According to LDA, TiAgAl2 (P4mm) (remark: doubtful: it includes the strain energy of another functional's geometry) has a ΔH<sub>f</sub> of -0.1 eV atom⁻¹. At the PBEsol level, an ultrathin sheet of PtSSe (Pm) (1 layer) (remark: doubtful: it includes the strain energy of another functional's geometry) shows a ΔH<sub>f</sub> of -0.4 eV atom⁻¹. According to PBEsol, Hf<sub>4</sub>Zn<sub>2</sub>In<sub>5</sub> (P2/m) has a ΔH<sub>f</sub> of -0.2 eV atom⁻¹. At the mBEEF level, AgHg2InSe3S (Cm) shows a ΔH<sub>f</sub> of -0.3 eV atom⁻¹. According to MACE-MPA-0 (machine-learned potential), CaZn<sub>4</sub>Al<sub>2</sub> (I4/mmm) has a ΔH<sub>f</sub> of -0.2 eV atom⁻¹. At the AM05 level, TaRu<sub>5</sub> (P-62m) (remark: doubtful: it includes the strain energy of another functional's geometry) shows a ΔH<sub>f</sub> of -0.1 eV atom⁻¹. According to SevenNet-0 (machine-learned potential), NbW<sub>2</sub>Mo<sub>8</sub> (C2/m) has a ΔH<sub>f</sub> of -0.1 eV atom⁻¹. According to PBEsol, CsSnFBr<sub>2</sub> (P2<sub>1</sub>/m) has a ΔH<sub>f</sub> of -1.8 eV atom⁻¹. At the r²SCAN+SOC level, TaRuCu<sub>2</sub> (I4/mmm) shows a ΔH<sub>f</sub> of -0.1 eV atom⁻¹. At the HSE06 level, Ag4SiGeSe2Te4 (Cm) shows a ΔH<sub>f</sub> of -0.2 eV atom⁻¹. According to r2SCAN, FrK<sub>2</sub>AgAu<sub>2</sub>Bi<sub>2</sub> (C2/m) has a ΔH<sub>f</sub> of -0.4 eV atom⁻¹. According to HSE06, Sn2GeTe3Se (Cm) has a ΔH<sub>f</sub> of -0.2 eV atom⁻¹.